DFT results

Hf2Zr3CN4 (R-3m), +0.5% biaxial strain in the (0001) plane
functional: PET-MAD-S 1.6 (machine-learned potential)
strain energy: 0.738 meV atom⁻¹
average of the two in-plane principal stresses (tension taken as positive): 1.939 GPa

SiO₂ (Pna2₁), +1.5% uniaxial deformation along [001]
functional: PBE
strain energy: 0.584 meV atom⁻¹
stress along the uniaxial loading direction (positive for tension): 0.992 GPa